r2SCAN run on ZrIrSi [Pnma], on the lattice of NbIrSi finished: bulk modulus = 300 GPa
HSEsol run on CrMoC2 [P-6m2] finished: lowest optical phonon at the zone centre (negative if imaginary) = 287.5 cm⁻¹
TM run on RbUO3Cl [P21/m] finished: theoretical smallest direct gap = 1.855 eV
MS-B86bl run on Al5NAs2Sb2 [Cm, no. 8], P = 0.5 GPa finished: volume = 23 Å³/atom